PBEsol gives CrAl (space group #221) (remark: not the ground state) an elastic Debye temperature of 620.2 K. r2SCAN predicts that CoAgNi6 (space group P2/m) has a magnetic moment of 0.8 μB/atom. LDA gives MnCd2 (space group #123) (remark: not the ground state; doubtful: it includes the strain energy of another functional's geometry) a formation energy of 0.5 eV/atom. PBEsol gives Mg2TiO4 (space group #91) a formation energy of -3.0 eV/atom. Experiment gives Mg2TiO4 (Fd-3m) a formation enthalpy of -2165 kJ/mol (298 K). TM predicts that In3GaTeSe3 (space group R3m) (-2.4% uniaxial strain along [11-20], other dimensions held) has a computed band gap of 0.3 eV. SevenNet-l3i5 (machine-learned potential) gives B5SbAs4 (space group #160) a volume of 15 Å³/atom. PBEsol gives BaMg3Ge8O20 (space group #6) a formation energy of -2.0 eV/atom. PBEsol+DMFT predicts that inverse Heusler Mn2CoGe (space group F-43m) (+2.4% uniaxial strain along [110]) has a largest lasting moment of a d shell in the paramagnet of 2.800 μB and a largest instantaneous moment of a d shell of 3.119 μB. TPSS gives rutile RuO2 a reflectance at 589 nm of 47.62 %, a refractive index at 589 nm of 0.594, an extinction coefficient at 589 nm of 1.412, a refractive index at 193 nm of 2.240 and an extinction coefficient at 193 nm of 1.248. rSCAN predicts that PbHgSeTe (space group P4mm) (remark: doubtful) has a density of states within about 0.2 eV of the Fermi level of 0.411 states/eV per atom. LDA gives TiNi2Zn (space group #123) a volume of 12 Å³/atom. optPBE-vdW gives HfSn2TiS8 (space group C2/m) (+2.4% biaxial strain in the (001) plane) a volume of 24 Å³/atom.